According to DFT-PBEsol, Zr4Sn2CN (space group P-3m1) has a D_calc of 7.583 g/cm3, an average nearest-neighbour interatomic distance of 2.471 Å, a lattice parameter along the a axis of 3.304 Å, a c-axis length of 14.55 Å and a Zr-site bond length averaged over the 3 nearest neighbours of 2.277 Å.
According to DFT-PBEsol, Pb4ZnSe5 (space group I4/mmm) has a D_calc of 7.965 g/cm3, an average nearest-neighbour interatomic distance of 2.767 Å, a lattice parameter along the a axis of 4.269 Å, a c-axis length of 29.49 Å and a Zn-site bond length averaged over the 6 nearest neighbours of 2.849 Å.